Compound & Symmetry & System & Functional & Remark & Work function [eV] \\
\hline
(11-20) Ru3Ir2Ni surface & P3m1 & 8.1 Å slab & PBEsol & - & 4.7 \\
(0 1 0) TaIr5 surface & Cmmm & 11.6 Å slab & HSE03 & - & 5.0 \\
(1 1 0) TaNb2As surface & I-4 & 14.5 Å slab & BEEF-vdW & - & 4.0 \\
(0 0 1) NiAuSn4 surface & P2_1/c & 6.6 Å slab & HSE06 & - & 4.4 \\
(0 1 0) Y3Pt2Ni surface & P2_1/m & 8.7 Å slab & r2SCAN & - & 3.5 \\
(1 0 0) TaAl surface & I4_1/amd & 9.8 Å slab & r2SCAN & - & 4.5 \\
(1 1 0) CrMn2Co surface & P4/mmm & 8.1 Å slab & r2SCAN & doubtful & 4.7 \\
(1 0 0) Sc3Pd7 surface & C2/m & 14.1 Å slab & HSE06 & - & 3.7 \\
(1 0 0) Sc2CuGa2 surface & P4/mbm & 9.7 Å slab & r2SCAN & - & 3.3 \\
Ag3CuAl3 & I4mm & (110) surface, 10.5 Å film & HSE06 & doubtful: the k-mesh, or the interpolation on it, may be too coarse & 4.4 \\
PtPdZn4 & - & (100) film, thickness t ≈ 8 Å (ordered-cell indices), Cd substitution at the outermost Zn sites & r2SCAN & - & 3.7 \\
WPd4 & - & (001) film, with a thickness of about 8 Å & PBEsol & - & 5.0 \\
(10-10) MgAu2Ga surface & P6_3/mmc & 7.6 Å slab & LDA & - & 4.5 \\
Fr2WBr6 & Fm-3m & (111) surface, 12.3 Å film & BEEF-vdW & - & 4.2 \\
FeRhS4 & P21/c & (010) surface, 5.5 Å film & HSE06 & - & 4.7 \\
(10-10) ZrCoZn surface & P-62m & 17.6 Å slab & MVS & - & 3.8 \\
(1 1 0) B19 WIr surface & - & 5.9 Å slab & r2SCAN+SOC & - & 4.7 \\
HfTiNbSn & - & (110) film, with a thickness of about 12 Å & rev-vdW-DF2 & - & 4.7 \\
(10-10) NiAs-type NbS surface & P6_3/mmc & 8.5 Å slab & r2SCAN & - & 4.2 \\
(0 1 0) Mg2Rh3Si surface & Cmmm & 19.0 Å slab & r2SCAN+SOC & - & 4.4 \\
W2Ga2Al7 & - & (010) film, about 12 Å thick (on the ordered crystal's own axes) & PBEsol & - & 4.1 \\
(10-10) TiMoSi surface & P-62m & 5.9 Å slab & HSE06 & - & 4.1 \\
(1 1 0) Sc6N5 surface & C2/m & 13.6 Å slab & r2SCAN & - & 3.1 \\
La2Fe2P2N & C2/m & (110) surface, 6.9 Å film & AM05 & - & 1.7 \\